First-principles data

At the B3LYP-D4/C-PCM level, the hydrolysis TS of the Si-O bond in the SiO2 cluster model Si(OSiH3)F2-OSiH3, solvated in water (no further explicit waters, etchant at 1 mol/L, direct path with no adduct; at this point: Si-O forms, Si-O breaks and H transfer) shows a d(Si–O) for the bond to the leaving group of 1.872 Å, a magnitude of the unstable-mode frequency of 1368 cm^-1, a silicon–oxygen separation along the forming bond of 1.739 Å and a bond angle between the attacking and departing groups of 73 degrees.
According to DFT-HSE06, Mn on Ga's site next to interstitial H in wurtzite GaN [P63mc] (charge 0, spin 5/2, about C3v symmetry, nucleus: Ga with 4 N at 1.93 to 1.95 Å, 3.85 Å from the atom with the most spin, mean of 3 alike) (remark: the isotropic part lacks core polarization) has a ⁶⁹Ga A-tensor eigenvalue of least magnitude of -0.28 MHz, a gallium-69 hyperfine parameter along the principal axis of second-strongest coupling of -1.08 MHz and a ⁶⁹Ga A-tensor eigenvalue of largest magnitude of -1.20 MHz.
At the HISS level, the Ge_Si-V_C associate in 4H-SiC (at the hexagonal Si site and the quasi-cubic C site, total magnetic moment 0 μB (charge 0) and 1 μB (charge -1), metastable state of charge -1) shows a generalized coordinate change ΔQ, charge states 0/-1 of 1.99 amu^½ Å and a largest shift in atomic position between the relaxed 0 and -1 charge states of 0.14 Å.
According to DFT-r2SCAN, a Ga atom (bonded to 4 O; to 5 O without the defect; 2.35 Å from the defect) at interstitial H (charge -1; as a hydroxyl; nearest metals Ga at 2.4 Å, Ga at 2.4 Å, Ga at 2.5 Å, Ga at 2.7 Å and In at 2.9 Å) in a-InGaO (In:Ga = 1:2) (remark: not checked against measurements; a learned potential made the glass; metals trap two of the electrons, and in HSE06 such forms are almost never as stable as charge +1; includes a lasting rearrangement of the glass; without the cell's charged background, about 0.2 eV higher per unit of positive charge; with the core hole its sign may differ) has a ΔEB(Ga 1s, initial state) with respect to the pristine-film Ga average of 0.39 eV and an initial-state ΔBE(Ga 1s) vs. the same atom without the defect of 0.02 eV.
According to BEEF-vdW on rescaled rev-vdW-DF2 geometries, inward diffusion of F at the stepped Mo(321) surface (the most weakly bound atom of an adsorbed layer of 10.8 F atoms/nm² (6 per cell), with the others left on the surface, from its most stable site up to 2.15 Å deep to that 2.15 to 4.3 Å deep) (remark: not checked against measurements) has an effective barrier for the overall process, ZPE not included of 0.78 eV.
According to optB88-vdW//rev-vdW-DF2, the reaction Si2H6* → 2 SiH3* on Ni-terminated δ-Ni2Si(100) (axes b < a < c) precovered with 13.4 Si per nm² (1.05 nm² cell) (remark: not checked against measurements; the surface itself rearranges) has a reaction energy for separately adsorbed reactants and products of -1.33 eV.
At the ωB97M-V//r2SCAN+rVV10 level, the ligand transfer F* + SiCl4 → Cl* + SiFCl3, which hands Cl to a top In atom (originally bonded to 6 F; already with 1 Cl in place of as many F) on InF3(01-12) slab (simulation cell with a 1.17 nm² cross-section parallel to the surface) (remark: r2SCAN+rVV10 missed its lab check on barriers; a lower path may exist; other bonds change too; the product has a lower form) shows an Ea,overall (largest rise from any state to a later one, incl. desorption) of 0.91 eV.
According to r2SCAN + T-matrix and Boltzmann transport, Ni on Ga's site in zinc-blende GaAs [F-43m] (neutral, 3 unpaired electrons) (remark: this method missed its lab check; leaves out scattering by the defect's spin or reorientation) has a κph (T = 300 K, n_def = 1 × 10¹⁷ cm⁻³) of 42.6 W/(m K), a lattice thermal conductivity at 300 K for a defect concentration of 1 × 10¹⁸ cm⁻³ of 42.5 W/(m K), a κph (T = 300 K, n_def = 1 × 10¹⁹ cm⁻³) of 41.7 W/(m K), a phonon thermal conductivity at 300 K and a defect density of 1 × 10²⁰ cm⁻³ of 36.1 W/(m K) and a phononic thermal conductivity at 300 K with 1 × 10²¹ defects per cubic centimetre of 19.9 W/(m K).
At the LAK on r2SCAN geometries level, an O atom (bonded to 3 Ga; 3.24 Å from the defect) at an O vacancy holding one H (charge -1; as H on metal; the missing O was bonded to 1 In and 2 Ga; nearest metals Ga at 1.7 Å, In at 1.8 Å, Ga at 2.2 Å, Ga at 3.2 Å and Ga at 3.3 Å) in a-InGaO (In:Ga = 1:5) (remark: such values missed their lab check; a learned potential made the glass; metals trap two of the electrons, and in HSE06 such forms are almost never as stable as charge +1) shows an oxygen-17 quadrupolar coupling C_Q of 4.51 MHz.
According to LAK on r2SCAN geometries, an In atom (bonded to 6 O; 3.92 Å from the defect) at an O vacancy with one H 2.4 Å away (charge -1; as H on metal; the missing O was bonded to 2 In, 1 Ga and 1 Zn; the metals nearest to the vacant site are In at 1.5 Å, In at 1.8 Å, Zn at 2.6 Å, Ga at 2.9 Å and Zn at 3.7 Å) in In-Ga-Zn oxide (amorphous, 5:1:3 metal atomic ratio) (remark: such values missed their lab check, which had only other elements; a learned potential made the glass; it may ionize in a larger cell; metals trap two of the electrons, and in HSE06 such forms are almost never as stable as charge +1) has a ¹¹⁵In quadrupolar coupling constant C_Q of 113 MHz.
At the harmonic transition-state theory on r2SCAN+rVV10//rev-vdW-DF2 level, the reaction Ni(PF3)4* → Ni(PF3)3* + PF3* on Ni/Si-terminated NiSi(111) precovered with 3.9 I per nm² (1.54 nm² cell) (remark: the same calculation in rev-vdW-DF2 missed its lab check on clean surfaces' barriers; may be too fast, as any rise to the separated fragments isn't counted) shows a log10 kf(200 °C) in s⁻¹ of -0.1, a log10 kf(300 °C) in s⁻¹ of 2.4, a log10 kf(400 °C) in s⁻¹ of 4.2 and a log10(reaction probability per collision from the gas) at 300 °C, site blocking by the layer ignored of -9.2.
According to DFT-HSE06, the Li_Sc defect in ordered Sc0.125Al0.875N [#8] (ordered phase of the alloy) has a nearest-neighbour Li–N distance, charge state -1 of 1.94 Å and a magnitude of the Li displacement from its lattice site for defect charge -1 of 0.11 Å.
According to DFT-PBEsol, randomly placed Nb atoms on Al sites in Al [Fm-3m] (5.8 per 100 lattice sites) has a typical Nb–Nb NN distance of 3.51 Å, a typical interatomic distance from niobium to the closest aluminum atom of 2.78 Å and a typical Al–Al NN distance of 2.80 Å.
According to HSE06 (partly with r2SCAN force constants) + T-matrix and Boltzmann transport, the Sb_Zn defect in zinc-blende ZnSe [#216] (net charge +1 per defect, number density 1 x 10^20/cm^3, scattering by free charge carriers excluded) (remark: the same calculation in r2SCAN missed its lab check on dopants that give free carriers; the defect's scattering is probably a little low; from a small supercell, whose images affect the defect strongly) has a reduction in lattice thermal conductivity at 300 K of 49 % and a thermal resistivity increment ΔW (300 K) of 54 m K/kW.
At the PBEsol at r2SCAN's lattice level, the B_Al-Ca_Al associate in wurtzite AlN [#186] (charge -1, Cs symmetry, local vibrational mode: the 2nd highest of 3) (remark: may lie within the host's longitudinal optical band) shows a harmonic wavenumber of 905 cm^-1.
According to CCSD(T)//ωB97X-D3(BJ), the gas-phase reaction BBrI2 + HI → BI3 + HBr (remark: the same calculation in ωB97M-V missed its lab check on activation energies; its basis overbinds saddles with such heavy atoms, so the barrier is probably too low) has a 298 K activation enthalpy for the singlet channel measured from the separated-reactant asymptote of 83.7 kJ mol⁻¹.